{"formula": "amorphous InGaZnO4", "case": "nearest metal to an H on metal at an O vacancy holding one H (charge +1)", "xc": "LAK ΔSCF on r²SCAN geometries", "remark": "not checked against measurements; a learned potential made the glass; without the cell's charged background, about 0.2 eV higher per unit of positive charge; some sites include a lasting rearrangement of the glass", "mean Ga 2p core-level binding-energy shift over 22 Ga sites (relative to the Ga mean in the defect-free film) [eV]": 0.13, "min. ΔBE(Ga 2p) (22 Ga sites, vs. mean Ga BE of the defect-free film) [eV]": -0.31, "Ga 2p binding energy minus its mean over Ga atoms in the defect-free film, highest of 22 sites where the atom in question is Ga [eV]": 0.56, "average Ga 2p binding energy of the 15 sites bonded to 3 O and 1 H minus the average for Ga in the defect-free film [eV]": 0.08, "average Ga 2p binding energy of the 7 sites bonded to 4 O and 1 H minus the average for Ga in the defect-free film [eV]": 0.24}
{"formula": "β-gallium oxide", "sg": "C2/m", "case": "Ga self-interstitial (Ga_i), charge +1, atom: Ga with 4 O at 1.79 to 1.93 Å, 2.7 Å from the defect", "xc": "PBEsol ΔSCF on r²SCAN geometries", "remark": "such values missed their lab check, which had only other elements", "ΔEB(Ga 2p) relative to the same site in the perfect lattice [eV]": 0.50, "ΔEB(Ga 2p) relative to the perfect-crystal Ga site average [eV]": 0.57}